We ran r2SCAN on Al2PdBaO5 (Ama2) and found that its enthalpy of formation is -2.63 eV per atom.
We ran r2SCAN+rVV10 on P12O25 (P21/m) and found that its enthalpy of formation is -2.02 eV per atom.
We ran r2SCAN on CrGe3 (P42/mnm) and found that its cell volume per atom is 16.9 A^3/atom.
When a (10-1)-oriented surface of Ga4FeNaO8 (P2/m) is calculated with r2SCAN+U, the ionization energy is 6.26 eV.
We ran r2SCAN on Cd2BeO3 (P21) and found that its ρ is 6.99 g/cm^3, its decomposition energy ΔEd (compound minus competing phases) is 51 meV/atom and its cohesive energy is 4.19 eV per atom.
We ran HSE06 on HfNa5P3 (P21/c) and found that its calculated minimum direct band gap is 1.81 eV, its ρ is 3.13 g/cm^3 and its decomposition energy ΔEd (compound minus competing phases) is -7 meV/atom.
When Fe2SrSiO5 (Cc) is calculated with r2SCAN+U, the cell volume per atom is 13.4 A^3/atom.
We ran r2SCAN+rVV10 on the (11-20) surface of AcMgAgSb2 (P3m1) and found that its surface energy per unit area is 0.75 J/m^2.
We ran r2SCAN on IrFeMn (Cmcm) and found that its maximum local magnetic moment is 3.59 μB, its magnetization is 0.00 T, its magnitude of the spin polarization at the Fermi level is 0.00 % and its FM stabilisation energy against the most favourable competing order is -242 meV per magnetic atom.
We ran r2SCAN+rVV10 on FeNdTe3 (C2/m) and found that its enthalpy of formation is -0.85 eV per atom.
We ran r2SCAN on a (102)-oriented surface of BaSbTe3 (P212121) (remark: perhaps lowered by a distortion) and found that its surface energy per unit area is 0.32 J/m^2.
We ran r2SCAN on Au4SrS3 (Pnma) and found that its enthalpy of formation is -0.65 eV per atom.